Calculated properties

Task: estimate the r2SCAN+U result for BiCrO4 [I41md].
Answer: E_form -1.56 eV/atom

Q: What does DD-RSH-CAM with spin-orbit coupling give for ZnCa₅O₆ [C2/m]?
A: The computed energy by which the lowest direct gap exceeds the band gap with the DD-RSH-CAM functional is 0.00 eV.

Task: estimate the DFT-r2SCAN result for NiFe₂MnGe₂ [P-3m1].
Answer: largest local moment 3.23 Bohr magnetons, saturation magnetisation μ_0M_s 1.10 T, magnitude of the spin polarisation P at the Fermi energy 6 % and FM stabilisation energy against the most favourable competing order 19 meV per magnetic atom

Task: estimate the r2SCAN+rVV10 result for Cr4Zr3Se12 [P3].
Answer: cell volume per atom 22.6 Å3/atom

Task: estimate the DFT-HSE06 result for Be4Ni3Al5O16 [P1].
Answer: computed E_gap 2.33 eV

Q: What does PBEsol+DMFT at 600 K with no U on the anions and a fixed double counting give for Cr₃Ti₃GeSiSb [P-6] (double counting: fixed, bands: pbesol, kelvin: 600)?
A: The percentage of magnetic-ion-derived states at the poorer edge of the DMFT gap Eg, reported as 0 if Eg is zero or set by a wide band is 0.00 %.

Task: estimate the r2SCAN linear response, Monte Carlo result for NaFe21O32 [C2] (transition: Curie).
Answer: Curie point from linear-response theory 944 K

Task: estimate the DFT-r2SCAN result for the (331) AlHfMn₂ surface [Fm-3m] (remark: perhaps lowered by a distortion).
Answer: surface energy 1.77 J m-2

Task: estimate the DFT-r2SCAN result for Li6Ni2CuN3 [R-3].
Answer: largest local moment 0.65 Bohr magnetons, saturation magnetisation μ_0M_s 0.00 T, magnitude of the spin polarisation P at the Fermi energy 0.00 % and FM stabilisation energy against the most favourable competing order -12.1 meV per magnetic atom

Q: What does DFT-r2SCAN give for MoGe2 [Fddd]?
A: The net spin moment is 0.00 μB per atom.

Task: estimate the DFT-r2SCAN result for Li2Au5Al [Pbam].
Answer: shear modulus 26 GPa and Young's modulus of elasticity 72 GPa

Task: estimate the DFT-r2SCAN result for Mo₂WN [Cmcm].
Answer: cell volume per atom 13.0 Å3/atom

Q: What does r2SCAN+rVV10 give for SnHg₂Cu₂O₅ [R-3m]?
A: The net spin moment is 0.00 μB per atom.

Task: estimate the DFT-HSE06 result for MnLiP [P4/nmm].
Answer: computed smallest valence-to-conduction band separation at the same k-point 2.04 eV

Task: estimate the DFT-HSE06 result for alpha-B₆O.
Answer: computed E_gap 2.80 eV

Task: estimate the DFT-r2SCAN result for Sn₄CrTi [P6₂22].
Answer: bulk modulus B 69 GPa

Task: estimate the DFT-r2SCAN result for IrFe₇Nb₈Sb₈ [R3m].
Answer: cell volume per atom 18.0 Å3/atom

Task: estimate the DFT-r2SCAN result for Sn₂Ti [P4/mmm].
Answer: E_form -0.20 eV/atom

Q: What does DFT-r2SCAN give for ordered Sc₀.₇₅Ga₀.₂₅N [Pmn2₁]?
A: The crystallographic density Dx is 4.73 g cm⁻³, the decomposition energy (negative if stable) is 30 meV/atom and the cohesive energy Ec is 6.03 eV/atom.

Task: estimate the r2SCAN+rVV10 result for SnCaN₂ [I-42d].
Answer: net spin moment 0.00 μB per atom

Task: estimate the PBEsol+DMFT at 600 K with a fixed double counting result for InMn₂C [P6₃/mmc] (double counting: fixed, bands: pbesol, kelvin: 600).
Answer: percentage of magnetic-ion-derived states at the poorer edge of the DMFT gap Eg, reported as 0 if Eg is zero or set by a wide band 0.00 %

Task: estimate the DFT-r2SCAN result for VSi [P21/m].
Answer: cell volume per atom 13.4 Å3/atom

Task: estimate the DFT-r2SCAN result for SrBeSi [P63/mmc].
Answer: cell volume per atom 21.6 Å3/atom

Q: What does DFT-r2SCAN give for Mn₃YO₅ [P3m1]?
A: The cell volume per atom is 12.7 Å3/atom.